DFT results

- NiGaO3 (space group P-1): r²SCAN formation energy -1.51 eV per atom
- AsCs2LiO4 (space group #36), point defect H_i: derived from HSE06, and from the study of a defect (r2SCAN, against HSE06's band edges) formation energy of H⁺ at hydrogen's donor level 2.04 eV
- GeSrZn(0001) (space group #194): r²SCAN surface energy 0.96 J/m²
- AlFeSn (space group #107): r²SCAN density 7.09 g/cm³, energy above competing phases 330 meV/atom, cohesive energy 3.66 eV/atom, states at Fermi level 0.22 per eV per atom